IrMgSr2O6 (I4/m, tetragonal) by hybrid DFT (HSE06) -> theoretical minimum direct band gap 1.78 eV
HgScC2O6 (P-1, triclinic) by hybrid DFT (HSE06) -> theoretical minimum direct band gap 3.76 eV, theoretical band-gap energy (incl. SOC) 3.73 eV, theoretical lowest direct bandgap including spin-orbit interaction 3.77 eV
SnHfMg2O6 (R3, rhombohedral) by hybrid DFT (HSE06) -> theoretical minimum direct band gap 5.76 eV, theoretical band-gap energy (incl. SOC) 5.67 eV, theoretical lowest direct bandgap including spin-orbit interaction 5.74 eV
ScOF (Pnma) by hybrid DFT (HSE06) -> theoretical minimum direct band gap 7.06 eV, theoretical band-gap energy (incl. SOC) 6.92 eV
HoPS (Pnma, orthorhombic) by hybrid DFT (HSE06) (remark: 4f levels left out) -> theoretical minimum direct band gap 0.79 eV
Ca3SF3 (R-3, rhombohedral) by hybrid DFT (HSE06) -> theoretical minimum direct band gap 2.18 eV, theoretical band-gap energy (incl. SOC) 1.85 eV
NpScCa2N4 (P2/m, monoclinic) by hybrid DFT (HSE06) -> theoretical minimum direct band gap 1.70 eV
La2NpS5 (Pnma) by DFT (r2SCAN) -> theoretical minimum direct band gap 1.08 eV, theoretical band-gap energy (incl. SOC) 0.97 eV